Relaxed structures from a DFT study of the aqueous equilibrium [Hf(C6H4O2)(OH)4]²⁻ + C6H6O2 ⇌ [Hf(C6H4O2)2(OH)2]²⁻ + 2 H2O; ligand, in any protonation state: catecholate

They can include metastable forms and fragments. Learned potentials proposed many of the starting structures.

A dissolved species (6 C, 8 H, 1 Hf and 6 O atoms, charge -2, singlet), relaxed in B3LYP-D4 in a continuum of water:
21
pbc="F F F"
Hf 1.391 1.584 0.3
O -0.065 0.344 1.317
C -0.708 -0.574 0.579
C -1.676 -1.453 1.077
C -2.294 -2.384 0.223
C -1.946 -2.436 -1.129
C -0.974 -1.558 -1.642
C -0.35 -0.628 -0.803
O 0.583 0.248 -1.203
H -1.942 -1.405 2.138
H -3.049 -3.067 0.624
H -2.426 -3.159 -1.794
H -0.694 -1.591 -2.699
O 2.459 2.602 -1.161
O 1.967 2.432 2.108
O -0.089 3.065 0.055
O 3.001 0.252 0.577
H 2.593 1.96 2.673
H 2.012 3.259 -1.711
H -0.916 2.961 0.544
H 3.121 -0.452 -0.075

A dissolved species (6 C, 10 H, 1 Hf and 7 O atoms, charge -2, singlet), relaxed in B3LYP-D4 in a continuum of water:
24
pbc="F F F"
Hf -1.257 1.598 0.904
O -0.605 -0.408 0.691
C 0.377 -1.069 0.075
C 1.399 -1.707 0.804
C 2.419 -2.424 0.168
C 2.439 -2.513 -1.227
C 1.438 -1.879 -1.973
C 0.415 -1.158 -1.347
O -0.542 -0.58 -2.123
H 1.368 -1.632 1.894
H 3.195 -2.909 0.766
H 3.228 -3.07 -1.739
H 1.438 -1.933 -3.065
O 0.65 2.136 0.19
O -0.586 1.764 2.885
O -2.098 1.19 -1.036
O -1.783 3.6 0.696
O -3.088 1.012 1.769
H 1.305 1.444 0.026
H -1.193 1.551 3.606
H -1.13 0.088 -1.634
H -2.294 1.941 -1.613
H -1.29 4.191 0.112
H -3.806 0.766 1.171

A dissolved species (6 C, 10 H, 1 Hf and 7 O atoms, charge -2, singlet), relaxed in B3LYP-D4 in a continuum of water:
24
pbc="F F F"
Hf 1.548 0.915 -0.367
O 0.911 -1.06 0.366
C -0.397 -1.294 0.517
C -0.938 -2.489 1.009
C -2.332 -2.639 1.133
C -3.185 -1.595 0.765
C -2.654 -0.39 0.27
C -1.269 -0.229 0.142
O -0.67 0.875 -0.314
H -0.261 -3.3 1.294
H -2.743 -3.576 1.519
H -4.268 -1.71 0.862
H -3.314 0.434 -0.02
O 0.468 3.03 -0.994
O 1.247 0.4 -2.397
O 3.034 2.359 -0.837
O 3.322 -0.198 -0.149
O 1.457 1.705 1.589
H -0.449 2.701 -1.049
H 0.701 3.335 -1.885
H 2.034 0.415 -2.959
H 3.921 1.981 -0.769
H 3.125 -1.101 0.134
H 0.712 1.432 2.14

A dissolved species (6 C, 8 H, 1 Hf and 6 O atoms, charge -2, singlet), relaxed in B3LYP-D4 in a continuum of water:
21
pbc="F F F"
Hf 0.643 -1.401 -1.377
O 1.192 0.391 -0.288
C 0.309 0.857 0.607
C 0.494 2.011 1.377
C -0.494 2.417 2.292
C -1.665 1.671 2.439
C -1.864 0.509 1.672
C -0.89 0.094 0.757
O -0.991 -0.996 -0.019
H 1.415 2.588 1.255
H -0.338 3.321 2.888
H -2.433 1.987 3.151
H -2.778 -0.082 1.779
O 1.45 -2.736 0.02
O -0.431 -2.94 -2.266
O 2.523 -1.44 -2.287
O -0.096 -0.179 -2.931
H 0.121 0.763 -2.9
H 2.274 -3.21 -0.147
H 2.641 -0.889 -3.072
H -1.082 -2.734 -2.951

A dissolved species (6 C, 8 H, 1 Hf and 6 O atoms, charge -2, singlet), relaxed in B3LYP-D4 in a continuum of water:
21
pbc="F F F"
Hf 0.121 1.91 0.784
O 0.964 0.658 -0.762
C 0.507 -0.6 -0.853
C 0.942 -1.534 -1.8
C 0.397 -2.831 -1.816
C -0.582 -3.193 -0.887
C -1.027 -2.263 0.07
C -0.493 -0.97 0.098
O -0.853 -0.018 0.971
H 1.708 -1.24 -2.524
H 0.744 -3.553 -2.561
H -1.006 -4.201 -0.9
H -1.793 -2.538 0.801
O -1.504 2.603 -0.364
O 1.766 1.39 1.983
O 1.154 3.564 0.064
O -0.863 2.573 2.498
H -2.311 2.071 -0.37
H 1.885 1.783 2.858
H 0.767 4.087 -0.651
H -0.522 2.302 3.361

A dissolved species (6 C, 10 H, 1 Hf and 7 O atoms, charge -2, singlet), relaxed in B3LYP-D4 in a continuum of water:
24
pbc="F F F"
Hf 0.945 -2.007 -0.049
O -0.185 -0.42 -0.907
C -0.45 0.852 -0.601
C 0.073 1.912 -1.366
C -0.223 3.248 -1.073
C -1.054 3.554 0.008
C -1.576 2.516 0.791
C -1.284 1.178 0.508
O -1.838 0.211 1.291
H 0.717 1.658 -2.213
H 0.197 4.046 -1.692
H -1.296 4.592 0.25
H -2.224 2.734 1.645
O 2.544 -2.031 -1.398
O 1.859 -3.426 1.169
O -0.778 -2.158 1.223
O 0.01 -3.321 -1.415
O 1.895 -0.486 1.05
H -0.909 -3.558 -1.234
H 1.466 -3.664 2.019
H 1.69 0.44 0.86
H 2.505 -2.616 -2.166
H -1.399 -0.699 1.201
H -0.686 -2.555 2.1

A dissolved species (6 C, 8 H, 1 Hf and 6 O atoms, charge -2, singlet), relaxed in B3LYP-D4 in a continuum of water:
21
pbc="F F F"
Hf -1.239 1.151 -1.191
O -0.419 -0.846 -1.039
C 0.445 -1.08 -0.04
C 1.071 -2.309 0.193
C 1.965 -2.456 1.27
C 2.233 -1.374 2.112
C 1.61 -0.133 1.889
C 0.719 0.027 0.821
O 0.085 1.171 0.525
H 0.856 -3.15 -0.473
H 2.45 -3.421 1.442
H 2.928 -1.487 2.949
H 1.814 0.721 2.542
O 0.253 1.62 -2.585
O -1.519 3.213 -1.015
O -2.863 0.797 0.108
O -2.5 0.536 -2.722
H -2.708 0.903 1.056
H -3.331 0.093 -2.505
H 0.336 2.509 -2.956
H -2.186 3.515 -0.384

A dissolved species with 12 outer waters (6 C, 32 H, 1 Hf and 18 O atoms, charge -2, singlet), relaxed in B3LYP-D4 in a continuum of water:
57
pbc="F F F"
Hf 0.028 0.426 0.393
O -1.362 -0.98 1.275
C -1.807 -1.982 0.492
C -2.683 -2.982 0.923
C -3.086 -3.992 0.033
C -2.614 -4.003 -1.282
C -1.733 -3.002 -1.725
C -1.329 -1.993 -0.847
O -0.488 -0.991 -1.186
H -3.042 -2.966 1.955
H -3.771 -4.772 0.377
H -2.928 -4.79 -1.972
H -1.357 -2.998 -2.751
O 1.249 1.557 -0.876
O 0.271 1.36 2.19
O -1.591 1.664 -0.192
O 1.689 -0.832 0.794
H 0.783 1.027 2.951
H 0.786 2.083 -1.554
H -2.431 1.216 -0.367
H 1.988 -1.41 0.078
O -0.84 2.709 -2.607
H -0.874 1.869 -3.12
H -1.193 2.429 -1.724
O 1.964 0.156 4.212
H 2.662 0.307 3.534
H 1.532 -0.679 3.925
O -3.233 0.335 2.799
H -2.576 -0.181 2.272
H -2.922 1.257 2.706
O 3.04 2.922 0.654
H 3.748 3.213 0.061
H 2.375 2.481 0.06
O -1.944 2.904 2.228
H -1.102 2.439 2.471
H -1.999 2.62 1.281
O 3.683 0.511 2.001
H 3.003 -0.034 1.519
H 3.556 1.406 1.616
O 1.782 -1.861 -2.471
H 2.43 -1.146 -2.269
H 0.958 -1.575 -2.004
O 0.709 -2.087 2.977
H -0.202 -1.817 2.751
H 1.192 -1.755 2.175
O -1.265 5.568 2.133
H -0.399 5.59 1.699
H -1.501 4.607 2.165
O -1.051 0.119 -3.639
H -0.872 -0.284 -2.754
H -0.368 -0.283 -4.219
O 1.04 -1.19 -5.004
H 1.355 -1.512 -4.118
H 0.742 -1.985 -5.47
O 3.399 0.328 -1.897
H 2.618 0.816 -1.512
H 3.981 0.162 -1.14

A dissolved species with 12 outer waters (6 C, 32 H, 1 Hf and 18 O atoms, charge -2, singlet), relaxed in B3LYP-D4 in a continuum of water:
57
pbc="F F F"
Hf 0.101 0.018 -0.584
O -1.534 -1.082 0.339
C -2.079 -2.078 -0.392
C -3.092 -2.923 0.064
C -3.592 -3.931 -0.779
C -3.081 -4.086 -2.071
C -2.064 -3.236 -2.538
C -1.561 -2.231 -1.707
O -0.587 -1.37 -2.061
H -3.483 -2.792 1.077
H -4.384 -4.593 -0.419
H -3.471 -4.871 -2.725
H -1.658 -3.347 -3.547
O 1.335 0.959 -1.967
O 0.581 0.848 1.274
O -1.237 1.604 -0.944
O 1.598 -1.383 -0.033
H 1.017 0.245 1.896
H 0.886 1.516 -2.629
H -2.088 1.565 -0.473
H 1.722 -2.117 -0.655
O 1.571 -1.858 2.59
H 2.404 -1.518 2.947
H 1.64 -1.754 1.598
O -1.357 1.513 2.999
H -0.675 1.358 2.288
H -1.435 0.612 3.375
O -0.756 2.457 -3.448
H -1.059 2.198 -2.537
H -0.627 3.416 -3.402
O -1.189 -1.395 3.071
H -1.398 -1.309 2.11
H -0.217 -1.523 3.067
O 1.602 3.277 1.653
H 1.241 3.527 2.53
H 1.252 2.353 1.519
O 1.684 -2.745 -2.886
H 0.851 -2.269 -2.665
H 2.36 -2.031 -2.906
O -0.244 4.105 -0.314
H 0.419 3.919 0.385
H -0.6 3.211 -0.542
O 4.094 -0.247 0.034
H 3.196 -0.665 0.068
H 3.899 0.707 -0.098
O 3.438 -0.517 -2.826
H 3.908 -0.564 -1.97
H 2.659 0.06 -2.602
O 3.26 2.394 -0.614
H 2.52 1.955 -1.106
H 2.834 2.823 0.15
O -3.364 0.858 1.056
H -2.802 0.09 0.798
H -2.836 1.257 1.777
O 0.155 3.557 4.092
H -0.418 2.796 3.827
H 0.657 3.237 4.856

A dissolved species (12 C, 10 H, 1 Hf and 6 O atoms, charge -2, singlet), relaxed in B3LYP-D4 in a continuum of water:
29
pbc="F F F"
Hf -0.31 -1.449 0.955
O -2.184 -0.437 1.135
C -2.152 0.888 1.367
C -3.284 1.703 1.461
C -3.14 3.08 1.713
C -1.869 3.637 1.869
C -0.723 2.826 1.776
C -0.853 1.456 1.526
O 0.173 0.599 1.418
H -4.275 1.256 1.339
H -4.03 3.711 1.786
H -1.758 4.707 2.065
H 0.277 3.253 1.897
O 1.697 -1.831 0.331
C 2.013 -1.556 -0.948
C 3.287 -1.715 -1.5
C 3.511 -1.405 -2.854
C 2.462 -0.938 -3.65
C 1.176 -0.775 -3.105
C 0.941 -1.08 -1.76
O -0.245 -0.962 -1.146
H 4.1 -2.083 -0.867
H 4.511 -1.532 -3.279
H 2.637 -0.698 -4.703
H 0.349 -0.41 -3.722
O -1.367 -3.184 0.644
O 0.234 -2.089 2.836
H -2.157 -3.256 0.093
H 0.981 -1.714 3.322

A dissolved species (12 C, 12 H, 1 Hf and 7 O atoms, charge -2, singlet), relaxed in B3LYP-D4 in a continuum of water:
32
pbc="F F F"
Hf -2.389 -0.732 -0.808
O -0.389 -0.491 -1.568
C 0.582 -1.119 -0.891
C 1.949 -0.888 -1.071
C 2.891 -1.579 -0.287
C 2.466 -2.502 0.671
C 1.092 -2.744 0.86
C 0.146 -2.058 0.092
O -1.183 -2.197 0.221
H 2.271 -0.156 -1.818
H 3.958 -1.389 -0.431
H 3.198 -3.039 1.281
H 0.749 -3.458 1.615
O -1.187 2.824 -1.003
C -0.346 2.436 0
C 0.854 3.131 0.177
C 1.746 2.778 1.199
C 1.429 1.72 2.055
C 0.228 1.023 1.885
C -0.68 1.357 0.864
O -1.819 0.68 0.689
H 1.085 3.953 -0.506
H 2.681 3.331 1.318
H 2.116 1.429 2.854
H -0.028 0.185 2.54
O -2.974 1.028 -1.808
O -2.955 -1.909 -2.411
O -4.03 -1.287 0.289
H -2.448 -1.946 -3.232
H -4.047 -1.51 1.229
H -3.096 1.002 -2.767
H -1.871 2.128 -1.237

A dissolved species (12 C, 14 H, 1 Hf and 8 O atoms, charge -2, singlet), relaxed in B3LYP-D4 in a continuum of water:
35
pbc="F F F"
Hf -1.495 -1.3 -1.666
O 1.436 -3.147 -0.315
C 1.609 -2.105 0.549
C 2.86 -1.951 1.157
C 3.095 -0.917 2.072
C 2.064 -0.028 2.386
C 0.81 -0.175 1.783
C 0.552 -1.202 0.855
O -0.644 -1.337 0.285
H 3.652 -2.66 0.901
H 4.08 -0.815 2.535
H 2.23 0.785 3.099
H -0.004 0.516 2.016
O -1.763 0.77 -1.383
C -1.316 1.708 -0.541
C -2.164 2.289 0.418
C -1.711 3.284 1.293
C -0.386 3.722 1.219
C 0.477 3.152 0.275
C 0.036 2.149 -0.595
O 0.919 1.632 -1.493
H -3.199 1.94 0.461
H -2.397 3.715 2.027
H -0.018 4.5 1.892
H 1.521 3.471 0.209
O 0.409 -0.732 -2.439
O -3.283 -1.959 -0.854
O -2.402 -1.216 -3.525
O -0.713 -3.269 -1.869
H -1.955 -0.857 -4.303
H -1.297 -3.974 -1.555
H 1.165 -1.316 -2.29
H -3.379 -2.261 0.058
H 0.562 -3.133 -0.813
H 0.65 0.722 -1.851
